First-principles data

breithauptite (NiSb) (#194), (10-10) surface plane, film 3.4 angstroms in thickness by DFT (PBE) → mean nearest-neighbour (NN) spacing 2.559 Å, slab thickness between the outermost nuclei 1.941 Å, separation of the closest pair of atoms 2.559 Å
Bi4Sb4Se3STe8, two-dimensional structure by DFT (PBEsol) → mean nearest-neighbour (NN) spacing 2.930 Å, out-of-plane distance between the outermost atoms 7.310 Å, a-axis length 8.392 Å, avg. distance from Se to its 3 NNs 2.859 Å, avg. distance from S to its 3 NNs 2.742 Å
Sc5InN6 (#12), (100) surface plane, film 14.3 angstroms in thickness by DFT (PBEsol) → mean nearest-neighbour (NN) spacing 2.163 Å, slab thickness between the outermost nuclei 12.79 Å, separation of the closest pair of atoms 2.104 Å
Rh3Ni2 (#12), (100) surface plane, film 7.5 angstroms in thickness by DFT (PBE) → mean nearest-neighbour (NN) spacing 2.538 Å, slab thickness between the outermost nuclei 6.493 Å, separation of the closest pair of atoms 2.512 Å
mohite (Cu2SnS3), (010) surface plane, film 5.8 angstroms in thickness by DFT (PBE) → mean nearest-neighbour (NN) spacing 2.300 Å, slab thickness between the outermost nuclei 4.196 Å, separation of the closest pair of atoms 2.249 Å
PdTe, (11-20)-oriented film, about 10 Å thick, with calcium in place of the outermost palladium by DFT (PBE) → mean nearest-neighbour (NN) spacing 2.822 Å, out-of-plane distance between the outermost atoms 9.256 Å, nearest-neighbour distance from a substitution site to the rest of the slab 2.983 Å
CdI2-type TiTe2, two-dimensional structure, 2-layer by PBE+D3(BJ) → mean nearest-neighbour (NN) spacing 2.752 Å, out-of-plane distance between the outermost atoms 9.976 Å, mean interlayer spacing ⟨d⟩ 6.465 Å
Ni, (110)-oriented film, about 7 Å thick, with iron in place of the outermost nickel by DFT (PBEsol) → mean nearest-neighbour (NN) spacing 2.391 Å, out-of-plane distance between the outermost atoms 6.014 Å, nearest-neighbour distance from a substitution site to the rest of the slab 2.387 Å
TiN (#187), (11-20) surface plane, film 8.6 angstroms in thickness by DFT (PBEsol) → mean nearest-neighbour (NN) spacing 2.029 Å, slab thickness between the outermost nuclei 6.891 Å, separation of the closest pair of atoms 1.913 Å
MgZnO2 (P3m1), (11-20) surface, 9.9 Å film by DFT (PBE) → mean nearest-neighbour (NN) spacing 1.950 Å, slab thickness between the outermost nuclei 8.320 Å, separation of the closest pair of atoms 1.888 Å
InSb3Se2Te4 (#8), (010) surface plane, film 6.3 angstroms in thickness by DFT (PBE) → mean nearest-neighbour (NN) spacing 2.727 Å, slab thickness between the outermost nuclei 4.571 Å, separation of the closest pair of atoms 2.517 Å
TaNbS2Se2 (#12), two-dimensional structure, 2-layer by PBE+D3(BJ) → mean nearest-neighbour (NN) spacing 2.509 Å, out-of-plane distance between the outermost atoms 9.661 Å, mean interlayer spacing ⟨d⟩ 6.212 Å